Simulation summary

Task: estimate the r2SCAN (on a learned potential's structures, which DFT didn't relax again where its forces were small, with any size correction from that potential's own relaxations) result for orthorhombic ZnK2S2 (Ibam, #72) (ion: Zn, by: vacancy, directions: 1).
Answer: Zn vacancy migration barrier 1.13 eV